Calculated properties

Mg₆B₂N [P6̄m2], spin-orbit: if heavy; r2SCAN with the coupling to phonons; Sommerfeld constant from r2SCAN with any spin-orbit coupling correction included: 9.32 mJ/(mol K²)
Li₂Ni₁₉Si₆O₃₂ [C2/m]; DFT (r2SCAN); compression modulus: 208 GPa
Ga3AlN4 [Pmn21], (120) surface; DFT (r2SCAN); E_surf: 2.05 J/m^2
Ni₃SiO₅ [C2/m]; hybrid DFT (HSE06); calculated band gap Eg: 4.46 eV
L21 Fe₂VSi, double counting: fixed, bands: r2scan, kelvin: 600; r2SCAN+DMFT at 600 K with a fixed double counting, paramagnetic, with an assumed rate for phonons (remark: with mostly assumed scattering); DMFT resistivity at 600 K: 113 uOhm cm
Lu₅CN₄ [P4/nmm], (111) face; DFT (r2SCAN); E_surf: 1.43 J/m^2
NaBi₃S₄ [C2/m]; optB86b-vdW; net magnetic moment μ: 0.00 μB/atom
Cd2ZnBe7Te10 [P-4m2]; r2SCAN+rVV10; net magnetic moment μ: 0.00 μB/atom